Calculated properties

Calculations on intermetallic TiIrCoAl (F-43m) (at 12 GPa) with hybrid DFT (HSE06) yield a magnetization M of 0.2 μB per atom. With SCAN+rVV10, we obtain for MnZnSe2 (manganese zinc selenide) (P-4m2) (remark: not the ground state) a magnetization M of 1.2 μB per atom. Calculations on TiN (titanium nitride) (P-6m2) with DFT (r2SCAN) yield a magnetization M of 0.4 μB per atom. Calculations on CrSbF6 (R-3) (+1.5% shear strain between [1-100] and [0001]) with r²SCAN+rVV10 yield a magnetization M of 0.4 μB per atom.